DFT results

| Formula | Symmetry | Case | Method | Remark | Result |
|---|---|---|---|---|---|
| ordered Ba0.5Sr0.5TaO3 | No. 123 | [001], [110] shear strain component = +2.4% | PBEsol | - | calculated bandgap 0.00 eV |
| ordered Si0.25Ge0.75S1.5Se0.5 | No. 1 | - | PET-MAD-S 1.6+D3(BJ) (machine-learned potential) | doubtful: it relaxed to a cell whose proportions differ from the given one's by over 8% | E_f -0.48 eV/atom |
| FeCo4Pd | No. 156 | - | PBEsol | - | calculated bandgap 0.00 eV |
| Mg4IrAgSn2 | P-6m2 | - | r²SCAN | - | density of states N(E) averaged over approximately E_F ± 0.2 eV 0.217 states/eV per atom |
| BeHg2MgTe4 | No. 82 | - | TASK | - | hole effective mass (harmonic mean over directions) 0.292 m₀ |
| CaPdRhP2 | No. 119 | constrained to the CaPdNiP2 lattice | HSE06 | - | calculated bandgap 0.00 eV |
| monoclinic AlNbO4 | - | (001) plane strained biaxially by +1% | r²SCAN | without LO-TO splitting | highest optical phonon frequency at Γ 934 cm⁻¹ |
| Mo4AlSnC2 | No. 187 | - | HSE06 | - | density of states N(E) averaged over approximately E_F ± 0.2 eV 0.536 states/eV per atom |
| Be2Cd2ZnHgS6 | Cm | - | PBEsol | - | CBM effective mass 0.17 m₀ |
| EuAgSeF | No. 129 | +2% uniaxial strain parallel to [110] | r²SCAN | - | density of states N(E) averaged over approximately E_F ± 0.2 eV 2.346 states/eV per atom; spin polarization near the Fermi level 99.31 %; maximum site-projected spin moment 6.806 Bohr magnetons; strain energy 1.654 meV/atom; stress along the uniaxial loading direction (positive for tension) 1.309 GPa |
| Rb2HgSe | No. 225 | - | PBEsol | without LO-TO splitting | highest optical phonon frequency at Γ 88 cm⁻¹ |
| Hf4GaSnN2 | No. 187 | - | MACE-MPA-0 (machine-learned potential) | - | G_H 69.38 GPa; E_Hill 179.0 GPa; elastic tensor component C11 222.0 GPa; elastic tensor component C12 88.15 GPa; elastic tensor component C13 110.7 GPa; elastic tensor component C33 217.4 GPa |
| YSc3Pd4 | No. 123 | - | HSE06 | - | density of states N(E) averaged over approximately E_F ± 0.2 eV 0.495 states/eV per atom |
| Na2CdSTe | No. 156 | [1-100], [0001] shear strain component = +2.25% | r²SCAN | without LO-TO splitting | highest optical phonon frequency at Γ 253 cm⁻¹ |
| Pd3CoAg2 | No. 123 | - | EAM (force field) | - | volume per atom 14.9 Å³ per atom |
| Ti5AlMo3Ni3 | No. 35 | - | MACE-MPA-0 (machine-learned potential) | - | volume per atom 14.6 Å³ per atom |